DFT results

| Compound | Symmetry | Theory | Remark | Excess of the smallest direct bandgap over the fundamental bandgap at the DD-r2SCANH level [eV] |
|---|---|---|---|---|
| chalcopyrite AgAlSe2 | - | DD-r2SCANH with spin-orbit coupling | - | 0.00 |
| Ba2Cu2O3 | C2/m | DD-r2SCANH with spin-orbit coupling | - | 0.07 |
| Cd2MgO3 | Cmc21 | DD-r2SCANH with spin-orbit coupling | - | 0.00 |
| BeMgO4Zn2 | I-42m | DD-r2SCANH with spin-orbit coupling | - | 0.00 |
| BO2SeY | Cmc21 | DD-r2SCANH with spin-orbit coupling | - | 0.63 |
| ordered Mg0.5Cd0.5Te0.25Se0.75 | P-4m2 | DD-r2SCANH with spin-orbit coupling | - | 0.00 |
| Cu2KSe4Ta | Ama2 | DD-r2SCANH with spin-orbit coupling | - | 0.03 |
| Ca3MoO6 | R-3 | DD-r2SCANH with spin-orbit coupling | - | 0.00 |
| Cd2O3Sr | Immm | DD-r2SCANH with spin-orbit coupling | - | 0.71 |
| ordered Mg0.4Cd0.2Zn0.4S | Cmc21 | DD-r2SCANH with spin-orbit coupling | - | 0.00 |
| Ag2GeHgS4 | Pc | DD-r2SCANH with spin-orbit coupling | - | 0.00 |
| CdCu2S2SiTe2 | Fmm2 | DD-r2SCANH with spin-orbit coupling | - | 0.05 |
| NaSe2Tb | R-3m | DD-r2SCANH | 4f levels left out | 0.99 |
| In2S4Te | C2/m | DD-r2SCANH with spin-orbit coupling | - | 0.26 |
| Tl2Sn2S5 | C2/c | DD-r2SCANH with spin-orbit coupling | - | 0.07 |
| Ba2InNbO6 | Fm-3m | DD-r2SCANH with spin-orbit coupling | - | 0.06 |
| AlCNSi | P3m1 | DD-r2SCANH | - | 1.01 |
| O12TeY6 | R-3 | DD-r2SCANH with spin-orbit coupling | - | 0.15 |
| ordered Ga0.5Al0.5N | P3m1 | DD-r2SCANH with spin-orbit coupling | - | 0.00 |
| AlGeTe | R-3m | DD-r2SCANH with spin-orbit coupling | - | 0.00 |
| ordered Sr0.25Ca0.75O | R-3m | DD-r2SCANH with spin-orbit coupling | - | 0.34 |
| InSe3Y | R3m | DD-r2SCANH with spin-orbit coupling | - | 0.00 |
| Ca3In2O6 | Pmc21 | DD-r2SCANH with spin-orbit coupling | - | 0.00 |
| KSmS2 | R-3m | DD-r2SCANH | 4f levels left out | 0.62 |
| NaORb | P4/nmm | DD-r2SCANH with spin-orbit coupling | - | 0.11 |
| Na3BiO(OH)4·2H2O | P-1 | DD-r2SCANH with spin-orbit coupling | - | 0.08 |
| AlTe2Tl | I4/mcm | DD-r2SCANH with spin-orbit coupling | - | 0.01 |
| monoclinic HfO2 | P21/c | DD-r2SCANH with spin-orbit coupling | - | 0.07 |
| ordered Cd0.75Zn0.25S | I-42m | DD-r2SCANH with spin-orbit coupling | - | 0.00 |
| CdCu2S3SiTe | Pmn21 | DD-r2SCANH with spin-orbit coupling | - | 0.00 |
| Mg3CdS4 | Pmn21 | DD-r2SCANH with spin-orbit coupling | - | 0.00 |
| Cd2SeS | P3m1 | DD-r2SCANH with spin-orbit coupling | - | 0.00 |